Task: estimate the r2SCAN result for V substituting for Nb in BaNbO3 (P63/mmc) (1 in 8) (remark: doubtful: the moment doesn't fit the electron count, so bands are partly filled on this k-mesh).
Answer: cell spin magnetic moment 2.406 μB and maximum spin magnetic moment on a single atom 1.994 μB